HSE06 on r²SCAN+rVV10 geometries predicts that tetragonal (P42/nmc) Hf0.5Zr0.5O2 with Al on 6.25% of the cation sites, Gd on 6.25% of the cation sites and compensating vacancies on 3.12% of the O sites (stress-free, one quasi-random Hf14Zr14Al2Gd2O62 cell) (remark: not checked against measurements; the tetragonal cell is distorted, and is tetragonal only on average; 4f levels left out) has a highest filled level relative to the polar Pca21 phase's (aligned at the anions) of 0.04 eV and a lowest empty level relative to the polar Pca21 phase's (aligned at the anions) of 0.53 eV. HSE06 on r²SCAN+rVV10 geometries gives the non-polar orthorhombic Pbcn phase of HfO$_{2}$ doped with strontium on 3.12% of the cation sites, with compensating vacancies on 1.56% and uncompensated vacancies on 3.12% of the O sites (fully relaxed Hf$_{31}$SrO$_{61}$ supercell, one special quasi-random structure) (remark: not checked against measurements; an electronic state is unsure) a highest filled level relative to the polar Pca21 phase's (aligned at the anions) of 0.44 eV and a lowest empty level relative to the polar Pca21 phase's (aligned at the anions) of -0.37 eV.